First-principles data

tetragonal NiLaSi [P4/nmm, no. 129]
functional: r²SCAN+rVV10
net magnetic moment μ: 0.0 μB/atom

junction formed from 19 nm of Si containing 6×10²⁰ P atoms/cm³ over 1×10¹⁸ B atoms/cm³ by a drive-in of 0.01 s at 1250 °C with the interstitial density multiplied by 0.4
functional: r²SCAN solubility by mass action in a pair-diffusion simulation
active dopant concentration at zero depth: 30.4 10¹⁹ cm⁻³

Al2O3: α-Al2O3 with 1 O and 4 H added, in charge state +2, structure 4dca7e
functional: PBEsol
energy relative to the starting structure: -2.28 eV

monoclinic Al5CuNd3 [P2/m, no. 10]
functional: r2SCAN meta-GGA
crystal density: 5.16 g/cm^3
E_compound − E_competing phases: 30 meV/atom
density of states at the Fermi energy: 0.49 per eV per atom